Computed values

We ran RPBE on diffusion of zinc in bulk copper (remark: the same calculation in r2SCAN missed its lab check) and found that its energy difference between substitutional Zn and the most stable state of Zn there is 0.00 eV and its energy difference between the substitutional Zn–vacancy pair on Cu sites and the most stable state of Zn there is 0.94 eV.